Computed values

r²SCAN+rVV10 run on C14H15NOS (space group No. 7) finished: atomic volume = 9.4 Å³ per atom
DFT-r2SCAN run on ZrMg7 (space group No. 225) (remark: metallic, and in good metals electrons carry most of the heat) finished: ratio of bulk modulus to shear modulus = 2.43, longitudinal wave velocity = 5.47 km/s, transverse speed of sound = 2.82 km/s, average speed of sound = 3.16 km/s, θD = 333 K, minimum lattice contribution to the thermal conductivity = 0.77 W m-1 K-1